DFT results

r2SCAN gives Li incorporated on the Ga sublattice in hexagonal gallium mononitride (charge -2, C3v symmetry, local vibrational mode: the 6th highest of 7, 2-fold degenerate, in a phonon gap) a fraction of the mode's kinetic energy localized on the defect's Li atom of 0.30, a fractional contribution to the mode's kinetic energy from the largest contributor of 3 nitrogen atoms 2.02 Å from the defect's lithium of 0.13, a fractional contribution to the mode's kinetic energy from the 2nd largest contributor of 3 nitrogen atoms 2.02 Å from the defect's lithium of 0.12, a mode kinetic energy fraction on N at 2.02 Å from the defect Li atom (3rd highest value among 3 such neighbors) of 0.11, a fractional contribution of a nearby gallium atom to the kinetic energy of the mode (greater of 2 such contributions) of 0.03 and a fraction of the mode's kinetic energy on a nearby Ga atom (smaller contribution of 2 such atoms) of 0.03.